Relaxed structures from a DFT study of B on Ga's site next to interstitial F in GaN (P63mc)

They can include metastable forms, forms that only their symmetry keeps from distorting, and reference structures, such as a clean host or a free molecule. Many lattices were held, and may come from another functional. Learned potentials proposed many of the starting structures, and made any amorphous part.

A supercell with the defect (1 B, 1 F, 77 Ga and 78 N atoms, net moment 1 μB), relaxed in HSE06:
157
Lattice="11.1438 -2.7574 5.1846 -1.592 -8.2721 10.3692 6.3679 -5.5148 -10.3692" pbc="T T T"
N 7.952 -6.447 -8.422
Ga 6.357 -7.349 -7.765
N 6.353 -7.341 -5.808
N 9.549 -7.348 -5.831
N 12.732 -7.332 -5.846
N 4.746 -4.557 -5.772
Ga 6.364 -9.186 -5.181
Ga 9.552 -9.185 -5.191
Ga 4.765 -6.406 -5.166
Ga 7.957 -6.431 -5.189
Ga 11.142 -6.435 -5.18
N 6.364 -9.182 -3.227
N 9.548 -9.176 -3.234
N 15.918 -9.165 -3.203
N 12.77 -9.126 -3.224
N 4.748 -6.362 -3.212
N 7.95 -6.419 -3.235
N 11.147 -6.431 -3.218
N 6.352 -3.631 -3.238
N 3.02 -3.524 -3.071
Ga 4.793 -10.142 -2.591
Ga 7.959 -10.116 -2.604
Ga 14.334 -10.09 -2.578
Ga 11.181 -10.021 -2.584
Ga 6.349 -7.325 -2.601
Ga 9.541 -7.34 -2.592
Ga 12.757 -7.311 -2.56
Ga 15.91 -7.33 -2.561
Ga 7.952 -4.583 -2.598
Ga 4.714 -4.49 -2.569
B 2.812 -2.054 -2.42
N 3.004 -1.943 -0.802
N 7.964 -10.124 -0.653
N 6.367 -7.349 -0.652
N 6.367 -12.899 -0.625
N 4.783 -10.124 -0.638
N 11.15 -10.098 -0.63
N 14.328 -10.105 -0.622
N 3.185 -7.356 -0.633
N 9.545 -7.352 -0.639
N 12.755 -7.321 -0.594
N 4.759 -4.578 -0.631
N 7.96 -4.589 -0.644
N 11.175 -4.597 -0.598
Ga 4.775 -11.966 -0.007
Ga 7.959 -11.965 -0.017
Ga 11.147 -11.958 -0.015
Ga 14.334 -11.95 0.005
Ga 3.191 -9.197 -0.005
Ga 6.378 -9.191 -0.02
Ga 9.548 -9.194 -0.002
Ga 12.741 -9.178 0.017
Ga 4.779 -6.424 -0.018
Ga 7.954 -6.429 -0.002
Ga 11.131 -6.442 0.026
Ga 3.128 -3.71 -0.012
Ga 6.362 -3.666 -0.016
Ga 9.562 -3.683 0.01
Ga 1.535 -0.957 -0.006
Ga 14.316 -6.361 0.106
N 4.775 -11.964 1.946
N 7.959 -11.964 1.937
N 11.142 -11.967 1.938
N 6.391 -9.187 1.928
N 9.547 -9.211 1.949
N 4.794 -6.415 1.929
N 3.172 -3.68 1.94
N 6.369 -3.665 1.936
N 14.345 -11.958 1.961
N 3.204 -9.182 1.953
N 12.729 -9.202 1.967
N 11.084 -6.473 1.974
N 1.593 -6.44 1.958
N 7.948 -6.431 1.952
N 9.546 -3.688 1.962
Ga 4.811 -10.12 2.545
Ga 6.368 -12.879 2.581
Ga 9.546 -12.897 2.557
Ga 12.741 -12.871 2.587
Ga 7.965 -10.13 2.584
Ga 11.134 -10.133 2.589
Ga 14.33 -10.108 2.599
Ga 6.365 -7.353 2.584
Ga 9.511 -7.383 2.605
Ga 12.661 -7.381 2.633
Ga 3.205 -7.323 2.55
Ga 11.084 -4.653 2.637
Ga 1.589 -4.601 2.597
Ga 4.777 -4.58 2.574
Ga 7.945 -4.594 2.595
Ga 3.176 -1.845 2.58
Ga 6.353 -1.826 2.558
N 14.317 -15.628 4.55
N 6.368 -12.871 4.541
N 9.554 -12.885 4.525
N 12.741 -12.866 4.542
N 4.85 -10.126 4.474
N 7.987 -10.128 4.535
N 11.14 -10.14 4.542
N 3.208 -7.278 4.478
N 6.373 -7.349 4.539
N 4.782 -4.56 4.527
N 1.666 -10.066 4.595
N 9.53 -7.376 4.56
N 12.681 -7.398 4.577
N 1.586 -4.592 4.553
N 7.94 -4.59 4.551
N 11.074 -4.623 4.583
Ga 3.309 -9.119 5.059
Ga 12.733 -14.697 5.186
Ga 7.969 -11.96 5.18
Ga 11.142 -11.968 5.187
Ga 4.782 -11.932 5.172
Ga 6.412 -9.189 5.176
Ga 9.564 -9.211 5.197
Ga 12.718 -9.224 5.194
Ga 11.109 -6.456 5.216
Ga 1.608 -6.438 5.177
Ga 4.801 -6.393 5.174
Ga 7.958 -6.428 5.192
Ga 9.519 -3.67 5.211
Ga 6.365 -3.648 5.184
N 3.977 -8.731 6.815
N 12.746 -14.676 7.149
N 7.978 -11.959 7.144
N 6.548 -9.167 7.127
N 1.616 -6.468 7.134
N 8.002 -6.407 7.145
N 4.885 -6.287 7.125
N 11.158 -11.963 7.152
N 9.62 -9.2 7.156
N 11.144 -6.431 7.164
F 2.363 -9.666 7.534
Ga 4.946 -10.077 7.749
Ga 3.295 -7.218 7.748
Ga 9.568 -12.873 7.806
Ga 12.761 -12.851 7.801
Ga 8.05 -10.123 7.793
Ga 11.178 -10.138 7.815
Ga 0.058 -7.463 7.805
Ga 9.565 -7.362 7.794
Ga 6.412 -7.325 7.761
N 4.763 -10.103 9.685
N 7.972 -10.119 9.747
N 3.181 -7.369 9.684
N 6.375 -7.351 9.72
N 11.162 -10.158 9.787
N 9.556 -7.372 9.75
Ga 3.096 -9.243 10.232
Ga 6.366 -9.187 10.358
Ga 9.571 -9.214 10.396
Ga 11.196 -11.998 10.476
N 3.152 -9.215 12.23
N 9.6 -9.253 12.349
N 6.375 -9.194 12.312
N 11.193 -12.171 12.484
Ga 7.964 -10.123 12.966
